DFT results

We ran HSE06+D3(BJ) on C18H10Se2 (P21/c) and found that its formation energy is 0.1 eV atom⁻¹.
When AsAu8Ba2Bi3 (Pm) is calculated with DFT (PBEsol), the formation energy is -0.3 eV atom⁻¹.
In experiments on Ni3Ti (P63/mmc), the formation enthalpy is -140.16 kJ/mol, or -0.36317 eV/atom (298 K). When D022-Ni3Ti is calculated with DFT (PBEsol), the formation energy is -0.4 eV atom⁻¹.
We ran DFT-LDA on BaO6PbRuSr (F-43m) (remark: not the ground state) and found that its formation energy is -2.0 eV atom⁻¹.
When BeSeTe2Zn2 (P3m1) is calculated with HSE06 hybrid DFT, the formation energy is -0.6 eV atom⁻¹.
As measured, BaZrO3 (Pm-3m) has a formation enthalpy of -1779.4 kJ/mol. We ran rSCAN on BaZrO3 (I4/mcm) (remark: doubtful: it includes the strain energy of another functional's geometry) and found that its formation energy is -3.6 eV atom⁻¹.
We ran DFT-LDA on Au4Cu3Li (I4/mmm) (remark: doubtful: it includes the strain energy of another functional's geometry) and found that its formation energy is -0.2 eV atom⁻¹.
We ran MACE-MPA-0 (machine-learned potential) on In2Ga3N5 (R3m) and found that its formation energy is -0.2 eV atom⁻¹.
When S4SiZr (I41/amd) is calculated with HSE06 hybrid DFT, the formation energy is -1.1 eV atom⁻¹.
We ran DFT (PBEsol) on Li2ReSe3 (R-3c) and found that its formation energy is -0.6 eV atom⁻¹.
We ran r²SCAN+D3(BJ) on C4H6O2S2 (P-1) and found that its formation energy is -0.4 eV atom⁻¹.
We ran vdW-DF on Au3Ti2 (Cmcm) (remark: doubtful: it includes the strain energy of another functional's geometry) and found that its formation energy is -0.3 eV atom⁻¹.
We ran RPA@PBEsol on Pd7Sn (Fm-3m) (remark: doubtful: it includes the strain energy of another functional's geometry) and found that its formation energy is -0.3 eV atom⁻¹.
We ran DFT (PBEsol) on Co2Fe5 (C2/m) and found that its formation energy is 0.0 eV atom⁻¹.
When Co5Fe2Ni2Si (P4/mmm) is calculated with PET-OMat-S (machine-learned potential), the formation energy is -0.1 eV atom⁻¹.
We ran DFT (PBEsol) on Mg2Pb6SSe6Te (I4mm) and found that its formation energy is -0.6 eV atom⁻¹.
We ran DFT (PBEsol) on AlCa2NaSe4 (I-42m) and found that its formation energy is -1.4 eV atom⁻¹.
We ran rVV10 on Al4Ni3Rh (P4/mmm) and found that its formation energy is -0.7 eV atom⁻¹.
When Hg4Sn4PNAs6 (P1) is calculated with SevenNet-0+D3(BJ) (machine-learned potential), the formation energy is 0.1 eV atom⁻¹.
We ran LAK on Mg3HgAu2 (P4/mmm) (remark: doubtful: it includes the strain energy of another functional's geometry) and found that its formation energy is -0.3 eV atom⁻¹.
We ran WC on Ag2HgSeSiTe3 (Cm) (ordered, space group Cm, 50% unlike pairs) (remark: doubtful: it includes the strain energy of another functional's geometry) and found that its formation energy is 0.1 eV atom⁻¹.
We ran r2SCAN meta-GGA on Cd3HgS4 (Pmm2) and found that its formation energy is -0.6 eV atom⁻¹.
We ran TM on Ni8AuInSn2 (P3m1) (remark: doubtful: it includes the strain energy of another functional's geometry) and found that its formation energy is -0.1 eV atom⁻¹.
When InGa6Sb7 (R3m) is calculated with vdW-DF2 (remark: doubtful: it includes the strain energy of another functional's geometry), the formation energy is -0.1 eV atom⁻¹.